Computed values

crystal	symmetry	system	method	remark	result
cubic Zn₇CdSe₈	F-43m, No. 216	Fe_Zn center, site 24g at 0.0 0.25 0.25	r2SCAN with HSE06 band edges	-	no. of unpaired electrons for defect charge +1 5; no. of unpaired electrons for defect charge 0 4
Ba2ZnO3	C2/c	interstitial O	r2SCAN with HSE06 band edges	further charges may be stable	no. of unpaired electrons for defect charge 0 0.00; no. of unpaired electrons for defect charge -1 1; no. of unpaired electrons for defect charge -2 0.00